DFT results

Ba3Pd3In [#63] | r2SCAN | average Bader volume of Ba: 29.5 Å³ | average Bader volume of Pd: 29.2 Å³ | average Bader volume of In: 29.4 Å³
NiSO4·H2O [#15] | r2SCAN+U | elastic modulus c44: 36.0 GPa | elastic modulus c55: 46.4 GPa | elastic modulus c66: 25.6 GPa | elastic modulus c15: -30.4 GPa | elastic modulus c25: -8.6 GPa | elastic modulus c35: -7.9 GPa